{"formula": "additional cobalt atom in the amorphous LaAlO3 matrix", "case": "total charge +2, sample mean over the set of cells", "xc": "DD-PBE0 on r2SCAN geometries", "remark": "not checked against measurements; a learned potential made the glass; a lower path may be missing", "barrier for 10 Å migration out of its deepest site [eV]": 2.69}
{"formula": "iron interstitial in hydrogenated silicon nitride glass (SiN:H), 20 at.% hydrogen", "case": "total charge 0, sample mean over the set of cells", "xc": "DFT-r2SCAN", "remark": "not checked against measurements; the glass is a bond-switching model; the glass settles at the lowest site, which raises the barrier; a lower path may be missing; the guest binds to a flaw of the glass in some cells", "barrier for 10 Å migration out of its deepest site [eV]": 2.68}
{"formula": "additional tungsten atom in the amorphous GeSe matrix", "case": "total charge 0, sample mean over the set of cells", "xc": "PBEsol on r2SCAN geometries", "remark": "not checked against measurements; a learned potential made the glass; a saddle is unconfirmed; a lower path may be missing", "barrier for 10 Å migration out of its deepest site [eV]": 2.73}